Computed values

Task: estimate the BEEF-vdW result for a neutral zirconium vacancy (site 2 of 2) in Zr2TiMoC4 (R3m, #160) (32-atom supercell, elemental reference states).
Answer: E_f 7.14 eV

Q: What does BEEF-vdW give for a neutral oxygen vacancy in La3GaO (C2/m, #12) (30-atom supercell, elemental reference states) (remark: doubtful: it includes the strain energy of another functional's geometry)?
A: The E_f is 5.97 eV.

Q: What does r2SCAN+D3(BJ)-ATM give for neutral interstitial fluorine in Li4Mg2SiGe (Cmm2, #35) (32-atom supercell, elemental reference states)?
A: The E_f is -3.78 eV.

Task: estimate the DFT-PBEsol result for a neutral molybdenum vacancy (site 2 of 4) in Mo15Co (Pm-3m, #221) (32-atom supercell, Mo-rich conditions).
Answer: E_f 3.07 eV

Task: estimate the DFT-r2SCAN result for a neutral Ga interstitial in chalcopyrite CuGaTe2 (I-42d) (32-atom cell, from the pure elements).
Answer: E_f 2.13 eV

Task: estimate the DFT-r2SCAN result for a neutral oxygen vacancy in BaAu2O2 (I41/amd, #141) (30-atom supercell, elemental reference states).
Answer: E_f 2.08 eV

Q: What does HSE06+D3(BJ) give for a neutral tellurium vacancy in ordered SnS1.5Te0.5 (P3m1, #156) (24-atom supercell, elemental reference states) (remark: doubtful: it includes the strain energy of another functional's geometry)?
A: The E_f is 1.05 eV.

Task: estimate the MACE-MPA-0 (machine-learned potential) result for neutral interstitial nitrogen in Ba7Bi3O2 (I4/mmm, #139) (24-atom supercell, elemental reference states).
Answer: E_f 0.51 eV

Task: estimate the DFT-PBEsol result for a neutral tin vacancy (site 2 of 5) in ordered Sn0.3125Ge0.5625Si0.125 (Cm, #8) (48-atom supercell, elemental reference states) (remark: doubtful).
Answer: E_f -0.06 eV

Task: estimate the DFT-r2SCAN result for a neutral nickel-on-aluminum antisite defect (next to 6 Al, 1 Ni, 3 Pt and 4 Ru) in Ru2PtNiAl4 (R-3m, #166) (32-atom supercell, elemental reference states).
Answer: E_f 1.64 eV

Q: What does DFT-r2SCAN give for a neutral copper vacancy in Ag2CuAl (P2/m, #10) (32-atom supercell, elemental reference states)?
A: The E_f is 0.59 eV.

Q: What does DFT-r2SCAN give for a neutral ruthenium vacancy in RuCu3Zn4 (P4/mmm, #123) (32-atom supercell, elemental reference states)?
A: The E_f is 0.49 eV.

Q: What does DFT-HSE06 give for a neutral titanium-on-ruthenium antisite defect (site 2 of 2) in Ti3Ru2 (P4/mmm, #123) (40-atom supercell, Ru-rich conditions) (remark: doubtful: it includes the strain energy of another functional's geometry)?
A: The E_f is 4.00 eV.

Q: What does r2SCAN+D3(BJ)-ATM+SOC give for a neutral phosphorus-on-arsenic antisite defect in InB3P2As2 (Amm2, #38) (72-atom supercell, elemental reference states) (remark: doubtful: it includes the strain energy of another functional's geometry)?
A: The E_f is -0.47 eV.

Task: estimate the DFT-PBEsol result for neutral interstitial krypton in SrRuIrO6 (P312, #149) (27-atom supercell, elemental reference states).
Answer: E_f 4.23 eV

Q: What does DFT-HSE06 give for a neutral yttrium vacancy (3-fold site) in Y5Ir2Sb (Fmmm, #69) (32-atom supercell, elemental reference states) (remark: doubtful: it includes the strain energy of another functional's geometry)?
A: The E_f is 2.70 eV.

Q: What does DFT-PBEsol give for a neutral Si vacancy (site 3 of 8) in Sn3GeSi8 (P3m1) (48-atom cell, from the pure elements) (remark: doubtful)?
A: The E_f is 0.88 eV.

Q: What does DFT-PBEsol give for a neutral zinc vacancy in Pt5Pd2Zn (C2/m, #12) (32-atom supercell, elemental reference states)?
A: The E_f is 2.34 eV.

Task: estimate the PET-OMAD-S (machine-learned potential) result for a neutral Nb vacancy in NbV5Mo2 (I4/mmm) (32-atom cell, from the pure elements).
Answer: E_f 2.70 eV

Q: What does PET-MAD-S 1.6 (machine-learned potential) give for a neutral native germanium interstitial in SnGe11 (Pmm2, #25) (24-atom supercell, Ge-rich conditions)?
A: The E_f is 3.43 eV.

Task: estimate the DFT-r2SCAN result for a neutral native hafnium interstitial in Tl2PbHfS4 (C2/c, #15) (32-atom supercell, elemental reference states).
Answer: E_f 1.98 eV

Task: estimate the DFT-PBEsol result for a neutral molybdenum-on-niobium antisite defect in MoNbAs3 (C2/m, #12) (30-atom supercell, elemental reference states).
Answer: E_f 0.32 eV

Task: estimate the DFT (LDA) result for a neutral silicon vacancy (next to 3 Ge and 1 Si) in ordered Sn0.5Ge0.125Si0.375 (R3m, #160) (32-atom supercell, elemental reference states).
Answer: E_f 1.82 eV

Q: What does DFT-PBEsol give for a neutral phosphorus vacancy in Hf3P (Cmcm, #63) (24-atom supercell, Hf-rich conditions)?
A: The E_f is 1.35 eV.